* hexagonal InCuAg [P-6m2]: DFT-r2SCAN ΔE_f 0.08 eV per atom
* cubic PbCu7 [Fm-3m]: r2SCAN+SOC ΔE_f 0.20 eV per atom
* monoclinic Sn5PbTe6 [C2/m]: PET-OMAD-S (machine-learned potential) ΔE_f -0.31 eV per atom
* HfV2N [Cmmm]: r2SCAN+rVV10 (remark: doubtful: it includes the strain energy of another functional's geometry) ΔE_f -0.92 eV per atom
* monoclinic C2H6Cl2SO [P21]: DFT-PBEsol (remark: doubtful: it includes the strain energy of another functional's geometry) ΔE_f -0.30 eV per atom
* tetragonal Ag2CaSe4 [I41/a]: DFT-r2SCAN ΔE_f -0.60 eV per atom
* Sc2SeTe2 [R-3m]: RPA@r2SCAN ΔE_f -1.50 eV per atom
* rhombohedral Sn2MgAs2 [R-3m]: AM05 ΔE_f -0.24 eV per atom